DFT results

Ir(111), with a quarter layer of O in fcc hollows (2×2), surface Ir atom (bonded to 9 Ir, and to F of the adsorbate; 1.2 Å below the adsorbate-free surface's top heavy atom) beside reacted hexafluorobutadiene (split into F (on Ir) and C4F5 (on Ir and O)), coverage 0.98 per nm² by r2SCAN on r2SCAN+rVV10 geometries (remark: other products may be lower) → Bader atomic charge q(Ir) in the electronic ground state 0.30 e, QTAIM charge of Ir in the presence of the core hole, including the hole's charge 0.12 e